| compound | space group | method | result |
|---|---|---|---|
| YAgPuS4 | Imma | r2SCAN+rVV10 | electron effective mass along [001] 16 m_0; me* along b 18 m_0; a-axis electron effective mass 33 m_0 |
| C7H6BrN3O | P-1 | r2SCAN+rVV10 | me* (18° from [10−1]) 2.1 m_0; me* (32° from [101]) 4.3 m_0; me* (18° from [1−10]) 9.1 m_0 |
| UBr3F | C2/m | r2SCAN+rVV10 | me* at 5° from c 8.1 m_0; me* along b 9.7 m_0; conduction-band effective mass 5° off the bc-plane normal 38 m_0 |
| Rb2SbO(OH)5 | P-1 | DFT-r2SCAN | electron mass 13° off the ab-plane normal 0.45 m_0; electron effective mass at 20° from the b axis 0.50 m_0; effective mass mn* for electrons 13° away from the a axis 0.51 m_0 |
| LiHfF5 | C2/c | DFT-r2SCAN | electron effective mass along [001] 1.1 m_0 |
| FrYCdS3 | Cmcm | r2SCAN+rVV10 | a-axis electron effective mass 0.32 m_0; electron effective mass along [001] 0.48 m_0; me* along b 0.55 m_0 |
| AgCu2ThCl8 | P-1 | r2SCAN+rVV10 | electron effective mass at 9° from the b axis 7.8 m_0; me* (16° from [101]) 17 m_0 |
| Rb2Y2PaTe6 | C2/m | r2SCAN+rVV10 | a-axis electron effective mass 1.9 m_0; me* along b 2.3 m_0; effective electron mass along c* 7.0 m_0 |
| InSbI4 | C2/m | r2SCAN+rVV10 | me* along b 0.22 m_0; me* (23° from [10−1]) 0.81 m_0; me* (5° from [101]) 7.5 m_0 |
| Ca2SnS4 | Cmmm | r2SCAN+rVV10 | electron effective mass along [001] 0.25 m_0; me* along b 0.38 m_0; a-axis electron effective mass 0.43 m_0 |
| K4Mg3H10 | I4/mmm | DFT-r2SCAN | conduction-band effective mass parallel to the ab plane 0.54 m_0 |
| NaYO2 | C2/c | DFT-r2SCAN | electron mass 7° off the ab-plane normal 0.74 m_0; me* along b 0.89 m_0; effective mass mn* for electrons 7° away from the a axis 0.92 m_0 |
| artroeite (PbAl(OH)2F3) | - | r2SCAN+rVV10 | conduction-band effective mass 4° off the bc-plane normal 0.75 m_0; electron effective mass at 8° from the b axis 0.80 m_0; electron mass 8° off the ab-plane normal 1.9 m_0 |
| NaInNpCl6 | P-31c | r2SCAN+rVV10 | conduction-band effective mass parallel to the ab plane 25 m_0; electron effective mass along [001] 31 m_0 |
| C10H13ClN2O4S | C2/m | r2SCAN+rVV10 | a-axis electron effective mass 3.8 m_0; me* along b 6.8 m_0 |
| CsRb3Cd2Ge2 | Pm | DFT-r2SCAN | me* along b 0.38 m_0; me* (7° from [10−1]) 0.46 m_0; me* (8° from [101]) 0.86 m_0 |
| TmNpO4 | R-3m | DFT-r2SCAN | conduction-band effective mass parallel to the ab plane 11 m_0; electron effective mass along [001] 4.9 m_0 |
| Na3GaH6 | Cmc21 | DFT-r2SCAN | electron effective mass along [001] 0.49 m_0; a-axis electron effective mass 1.0 m_0; me* along b 1.0 m_0 |
| TlInThCl6 | P-31c | r2SCAN+rVV10 | conduction-band effective mass parallel to the ab plane 23 m_0; electron effective mass along [001] 9.1 m_0 |
| Ni(HSeO3)2·4H2O | C2/c | r2SCAN+U+rVV10 | electron effective mass perpendicular to the bc plane 5.7 m_0; me* along b 13 m_0; electron effective mass along [001] 33 m_0 |
| RbBiF6 | R-3 | DFT-r2SCAN | conduction-band effective mass parallel to the ab plane 1.3 m_0; electron effective mass along [001] 1.3 m_0 |
| RbAgRuCl6 | C2 | r2SCAN+rVV10 | me* along b 2.9 m_0; me* (11° from [101]) 3.8 m_0; me* at 24° from c 6.0 m_0 |
| PbMgS2 | R-3m | DFT-r2SCAN | conduction-band effective mass parallel to the ab plane 0.49 m_0; electron effective mass along [001] 0.22 m_0 |
| K2ZnSiSe4 | Fddd | r2SCAN+rVV10 | a-axis electron effective mass 0.45 m_0; me* along b 0.82 m_0; electron effective mass along [001] 0.89 m_0 |
| Na3Fe2O6 | C2 | r2SCAN+U | effective mass mn* for electrons 2° away from the a axis 3.0 m_0 |
| RaH2SiP4O14 | P-1 | DFT-r2SCAN | electron effective mass at 24° from the b axis 0.46 m_0; effective mass mn* for electrons 3° away from the a axis 0.52 m_0; electron mass 18° off the ab-plane normal 0.58 m_0 |
| Ra2CdO2Cl2 | C2/m | r2SCAN+rVV10 | me* along b 0.37 m_0; electron effective mass along [001] 0.39 m_0; electron effective mass perpendicular to the bc plane 0.42 m_0 |
| Rb2SrThS4 | P2/m | r2SCAN+rVV10 | me* along b 0.55 m_0; me* along [101] 0.63 m_0; me* (4° from [10−1]) 2.6 m_0 |
| C25H20Cl4O8S4Si | I-4 | r2SCAN+rVV10 | conduction-band effective mass parallel to the ab plane 28 m_0; electron effective mass along [001] 40 m_0 |
| NaTlHfF6 | P-31c | DFT-r2SCAN | conduction-band effective mass parallel to the ab plane 0.89 m_0; electron effective mass along [001] 0.61 m_0 |
| Ac2O2(CO3) | Cmcm | DFT-r2SCAN | me* along b 0.47 m_0; a-axis electron effective mass 0.51 m_0; electron effective mass along [001] 0.63 m_0 |
| C28H24Cu2N6O12 | P-1 | r2SCAN+rVV10 | electron effective mass along [001] 43 m_0 |